Calculated properties

ωB97X-D3(BJ) predicts that gaseous HfCp2H (name: bis(cyclopentadienyl)hydridohafnium) has a shortest Hf-C distance (center to ligand) of 2.445 Å, a longest Hf-C distance (center to ligand) of 2.505 Å, a Hf-H distance (center to ligand) of 1.895 Å, a Cp-Hf-Cp angle of 142 degrees and a Cp-Hf-H angle of 109 degrees.